{"compound": "GeS₂", "space_group": "P4₂/nmc", "method": "r²SCAN+rVV10", "energy of a vacancy of S in a face [eV]": 1.76}
{"compound": "TlPaO3", "space_group": "Pm-3m", "system": "neutral O vacancy, O-rich", "method": "r2SCAN", "defect formation energy [eV]": 5.66}
{"compound": "(0001)-oriented Sc₃InS₆ surface", "space_group": "R3", "system": "different surface termination", "method": "r2SCAN", "surface energy [J/m2]": 0.36}
{"compound": "Y₃Mg₂CrS₈", "space_group": "R3̄m", "method": "r2SCAN", "volume [Å³/atom]": 23.2}
{"compound": "Sc₂Se₃", "space_group": "Fddd", "system": "substitutional Li on the Sc site", "method": "a hydrogen-like model (on r²SCAN's band mass)", "remark": "a hydrogen-like estimate", "defect's acceptor level, above the valence-band top [eV]": 0.01, "defect's deepest level, from the nearer band edge [eV]": 0.06}
{"compound": "BaSrHf₂O₆", "space_group": "Fm3̄m", "method": "r2SCAN", "volume [Å³/atom]": 14.3}
{"compound": "Cu2ZnSnTe3Se", "space_group": "Cm", "system": "(010) surface", "method": "the study of adsorption in HSE06 (starting from r²SCAN's structures)", "adsorption energy of O by HSE06 [eV]": 1.76, "adsorption energy of S by HSE06 [eV]": 0.48, "adsorption energy of O less that of S by HSE06 [eV]": 1.28}
{"compound": "Ga₂Si₂O₇", "space_group": "P1̄", "method": "r2SCAN", "volume [Å³/atom]": 11.0}
{"compound": "SrPt₂As₂", "space_group": "P2₁/c", "method": "r2SCAN", "volume [Å³/atom]": 20.0}
{"compound": "Cu2Cd3P10", "space_group": "R3m", "method": "r²SCAN+rVV10", "bulk modulus [GPa]": 77}
{"compound": "Hg₄CdTeS₄", "space_group": "I4̄m2", "method": "r²SCAN+rVV10", "volume [Å³/atom]": 27.2}
{"compound": "Pt₂MnAl", "space_group": "I4/mmm", "system": "neutral vacancy on the Mn sublattice", "method": "r2SCAN", "change of the net moment by a vacancy [μB]": 4.69}
{"compound": "Li6Nb2O7", "space_group": "P-1", "system": "(001) surface", "method": "r2SCAN", "surface energy [J/m2]": 0.62}
{"compound": "MgIn₂N₂", "space_group": "R3̄m", "system": "interstitial Cl", "method": "a hydrogen-like model (on r²SCAN's band mass)", "remark": "a hydrogen-like estimate", "defect's donor level, below the conduction-band bottom [eV]": 0.00, "defect's deepest level, from the nearer band edge [eV]": 0.00}
{"compound": "La₂AlGe₂", "space_group": "Immm", "method": "r²SCAN+rVV10", "shear modulus [GPa]": 45, "Young's modulus [GPa]": 112}
{"compound": "(100)-oriented GdPdCu₄ surface", "space_group": "F4̄3m", "method": "r2SCAN", "surface energy [J/m2]": 1.59}